Calculated properties

compound & case & theory & result \\
\hline
gaseous Hf(SiH3)(NMe2)3 & - & PBE0-D3(BJ) & central-atom-to-ligand Hf-Si distance 2.749 Å; central-atom-to-ligand Hf-N distance 2.011 Å; intrinsic atomic orbital charge on the central Hf 1.21 e; QTAIM atomic charge q(Hf) at the central atom 2.25 e \\
gaseous Hf(SiCl3)Cl3⁺ & doublet, rearranged, cation of: trichloro(trichlorosilyl)hafnium & ωB97X-D3(BJ) & distance between Hf and Si 3.541 Å; Hf-Cl distance (min.) 2.286 Å \\